Simulation summary

[DFT-r2SCAN] Ti2RuAl3 (P63/mmc, No. 194), (10-10) slab, 8.8 Å film: avg. NN distance r_NN = 2.624 Å, extent of the slab's atomic coordinates along the surface normal = 7.636 Å, minimum interatomic distance = 2.485 Å
[DFT-r2SCAN] MnCoZn2 (I4/mmm, No. 139), (100) slab, 3.6 Å film: avg. NN distance r_NN = 2.545 Å, extent of the slab's atomic coordinates along the surface normal = 2.159 Å, minimum interatomic distance = 2.527 Å
[DFT-r2SCAN] V2GeO6 (C2/m, No. 12), (100) slab, 13.8 Å film: avg. NN distance r_NN = 1.827 Å, extent of the slab's atomic coordinates along the surface normal = 13.19 Å, minimum interatomic distance = 1.788 Å
[DFT-r2SCAN] V2W (P-3m1, No. 164), (10-10) slab, 3.7 Å film: avg. NN distance r_NN = 2.306 Å, extent of the slab's atomic coordinates along the surface normal = 2.061 Å, minimum interatomic distance = 2.174 Å